{"formula": "orthorhombic RbCu2NbTe4", "sg": "Ama2", "xc": "r2SCAN+rVV10", "density [g/cm^3]": 5.49, "energy of cohesion [eV/atom]": 3.79}
{"formula": "monoclinic BeCdZn2P4", "sg": "Pc", "xc": "r²SCAN", "density [g/cm^3]": 4.53, "decomposition energy (negative if stable) [meV atom⁻¹]": 133, "energy of cohesion [eV/atom]": 2.84}